monoclinic hafnium oxide (P2_1/c), Mo interstitial, charge -3, spin 1/2, about C1 symmetry, nucleus: Hf with 7 O at 2.04 to 2.25 Å, 4.4 Å from the atom with the most spin / DD-PBE0 on HSE06 geometries (remark: this charge is never the stable one) / net spin on the atom (in its Voronoi cell) 0.008 electrons
3C-silicon carbide (F-43m), H interstitial, 3C polytype, charge 0, spin 1/2, about Cs symmetry, nucleus: C with 4 Si at 1.89 Å, 6.11 Å from the atom with the most spin, mean of 3 alike / r2SCAN on HSE06 geometries (remark: this charge is never the stable one; the cell is far too small for this state) / net spin on the atom (in its Voronoi cell) 0.002 electrons
low quartz (silica), O-site F neighboring Si-site Al, charge +1, spin 1/2, about C1 symmetry, nucleus: Si with 4 O at 1.60 to 1.63 Å, 3.65 Å from the atom with the most spin / HSE06 hybrid DFT (remark: HSE06, which gave the structure, may spread the hole too far) / net spin on the atom (in its Voronoi cell) -0.005 electrons / net s spin on the atom (in its PAW sphere) -0.002 electrons / net p spin on the atom (in its PAW sphere) -0.004 electrons / net d spin on the atom (in its PAW sphere) -0.001 electrons
sinoite (disilicon dinitride oxide), O monovacancy neighboring N-site C, charge +2, spin 1/2, about C1 symmetry, nucleus: Si with 1 O at 1.62 Å and 3 N at 1.71 to 1.74 Å, 4.46 Å from the atom with the most spin / r2SCAN on HSE06 geometries / net spin on the atom (in its Voronoi cell) 0.004 electrons
diamond cubic silicon (Fd-3m), substitutional vanadium dopant, charge -1, spin 1, about Td symmetry, nucleus: Si with 3 Si at 2.34 Å and 1 V at 2.45 Å, 2.45 Å from the atom with the most spin, mean of 4 alike / HSE06 hybrid DFT / net spin on the atom (in its Voronoi cell) -0.042 electrons / net s spin on the atom (in its PAW sphere) -0.011 electrons / net p spin on the atom (in its PAW sphere) -0.032 electrons / net d spin on the atom (in its PAW sphere) 0.007 electrons
β-silicon nitride (P6_3/m), Si-site Mn, charge 0, spin 3/2, about Cs symmetry, nucleus: Mn with 4 N at 1.80 to 1.85 Å, part of the defect and with the most spin / r2SCAN on HSE06 geometries / net spin on the atom (in its Voronoi cell) 2.658 electrons
zinc blende gallium phosphide, Ga monovacancy, charge -2, spin 1/2, about C3v symmetry, nucleus: Ga with 4 P at 2.33 to 2.40 Å, 5.8 Å from the atom with the most spin, mean of 3 alike / r2SCAN on HSE06 geometries / net spin on the atom (in its Voronoi cell) 0.011 electrons
zinc blende Si0.5Ge0.5 (F-43m), Si monovacancy neighboring Si-site C, an ordered alloy, charge +1, spin 1/2, about Cs symmetry, nucleus: Si with 4 Ge at 2.39 to 2.44 Å, 5.63 Å from the atom with the most spin / PBEsol on HSE06 geometries (remark: sensitive to the k-mesh) / net spin on the atom (in its Voronoi cell) 0.018 electrons